Calculated properties

1. CrIrSe4 (P21/c): r²SCAN site moments (Cr) 2.47 μB, site moments (Ir) -0.16 μB
2. Sc₂TiCo₅Si₂ (P4/mbm): r²SCAN site moments (Sc) -0.21 μB, site moments (Ti) -0.34 μB, site moments (Si) -0.04 μB
3. A-site-ordered perovskite CeCu₃Cr₄O₁₂: r2SCAN+U site moments (Ce) 0.04 μB
4. Ta₂Ni₉Cu (P4/mmm): r²SCAN site moments (Cu) 0.05 μB